monoclinic YSc4N5 in C2/m, #12, neutral v_Sc center (site 1 of 2), 30-atom cell by GGA-PBEsol (remark: doubtful: the moment doesn't fit the electron count, so bands are partly filled on this k-mesh) → total spin magnetic moment of the cell 1.143 μB, maximum local spin moment 0.178 μB
orthorhombic ordered W0.75Mo0.25Se2 in Pmm2, #25, neutral v_W center (site 1 of 3), 24-atom cell by PBE+D3(BJ) (remark: doubtful: the moment doesn't fit the electron count, so bands are partly filled on this k-mesh) → total spin magnetic moment of the cell 0.750 μB, maximum local spin moment 0.107 μB
trigonal ordered Cd0.5Mg0.5S0.5Se0.5 in P3m1, #156, Ag_Cd center, 1 in 9 by GGA-PBE (remark: doubtful) → total spin magnetic moment of the cell 0.293 μB, maximum local spin moment 0.052 μB
orthorhombic manganese sulfide in Cmc21, #36, neutral Mn_i center, 32-atom cell by r²SCAN → total spin magnetic moment of the cell 3 μB, maximum local spin moment 4.088 μB
half-Heusler TiPtSn in F-43m, #216, neutral Ti_Pt center, 24-atom cell by GGA-PBE → total spin magnetic moment of the cell 4 μB, maximum local spin moment 0.942 μB
tetragonal CaZnF4 in I41/a, #88, neutral v_Ca center, 24-atom cell by GGA-PBE → total spin magnetic moment of the cell 2 μB, maximum local spin moment 0.219 μB
trigonal ordered WS0.5SeTe0.5 in P3m1, #156, Br_Se center (site 3 of 4), 25% Br by rev-vdW-DF2 (remark: doubtful) → total spin magnetic moment of the cell 0.283 μB, maximum local spin moment 0.187 μB
Al2NP in R3m, neutral N interstitial, under +0.75% of biaxial strain in the (0001) plane (on the ordered crystal's own axes), 28-atom cell by PBEsol+D3(BJ) (remark: doubtful: the moment doesn't fit the electron count, so bands are partly filled on this k-mesh) → total spin magnetic moment of the cell 0.724 μB, maximum local spin moment 0.290 μB
orthorhombic zirconia in Ccce, #68, F_O center, under -3.6% of biaxial strain in the (110) plane, 1 in 16 by GGA-PBE (remark: doubtful: the moment doesn't fit the electron count, so bands are partly filled on this k-mesh) → total spin magnetic moment of the cell 0.540 μB, maximum local spin moment 0.068 μB
monoclinic B6N5P in Cm, #8, C_N center (site 3 of 5), 1 in 15 by GGA-PBE (remark: doubtful) → total spin magnetic moment of the cell 0.247 μB, maximum local spin moment 0.027 μB
cubic TiSnO4 in F-43m, #216, Ga_Ti center, 1 in 4 by GGA-PBE → total spin magnetic moment of the cell 1 μB, maximum local spin moment 0.201 μB
monoclinic HfSn3S8 in P2/m, #10, As_S center (site 2 of 4), 6.25% As by PBE+D3(BJ) (remark: doubtful) → total spin magnetic moment of the cell 0.251 μB, maximum local spin moment 0.065 μB
wurtzite ZnTe in P63mc, neutral Zn-on-Te antisite, 36-atom cell by GGA-PBEsol (remark: doubtful) → total spin magnetic moment of the cell 0.499 μB, maximum local spin moment 0.070 μB
orthorhombic AlBN2 in Pmc21, #26, Si_B center, 1 in 16 by GGA-PBEsol → total spin magnetic moment of the cell 1 μB, maximum local spin moment 0.072 μB
iron aluminate spinel, neutral v_Fe center, 28-atom cell by GGA-PBEsol → total spin magnetic moment of the cell 4.274 μB, maximum local spin moment 3.755 μB
trigonal ordered MgS0.5Se0.5 in P3m1, #156, As_S center (site 1 of 2), 1 in 8 by TPSS → total spin magnetic moment of the cell 1 μB, maximum local spin moment 0.311 μB
BN in P-6m2, C substituting for N (site 1 of 2), 12.5% C by r2SCAN+rVV10 → total spin magnetic moment of the cell 1 μB, maximum local spin moment 0.305 μB
trigonal In2AlP3 in P3m1, #156, neutral In_i center, 24-atom cell by r²SCAN (remark: doubtful) → total spin magnetic moment of the cell 0.332 μB, maximum local spin moment 0.034 μB
orthorhombic lithium hydrosulfide in Pmc21, #26, Sb_S center (site 1 of 2), 1 in 8 by GGA-PBE → total spin magnetic moment of the cell 1 μB, maximum local spin moment 0.168 μB
rhombohedral ScAl2InO6 in R3, #146, neutral v_Al center (site 1 of 2), 40-atom cell by RPBE → total spin magnetic moment of the cell 2.999 μB, maximum local spin moment 0.439 μB
LiCaSb in P4/nmm, neutral Ca interstitial, under +1% of biaxial strain in the (001) plane (on the ordered crystal's own axes), 24-atom cell by GGA-PBE → total spin magnetic moment of the cell 0.000 μB, maximum local spin moment 0.000 μB
trigonal ordered In0.5Ga0.5Se0.75Te0.25 in P3m1, #156, Cd_Ga center (next to 1 In and 3 Se), 1 in 8 by PBE+D3(BJ) (remark: doubtful: the moment doesn't fit the electron count, so bands are partly filled on this k-mesh) → total spin magnetic moment of the cell 0.541 μB, maximum local spin moment 0.026 μB
monoclinic HfSi3O8 in P2/m, #10, N_O center (site 2 of 4), 12.5% N by LDA → total spin magnetic moment of the cell 0.949 μB, maximum local spin moment 0.459 μB
orthorhombic ordered AlP0.75As0.25 in Amm2, #38, neutral v_P center (site 2 of 2), under -1.2% of biaxial strain in the (001) plane, 32-atom cell by LDA (remark: doubtful: the moment doesn't fit the electron count, so bands are partly filled on this k-mesh) → total spin magnetic moment of the cell 0.642 μB, maximum local spin moment 0.038 μB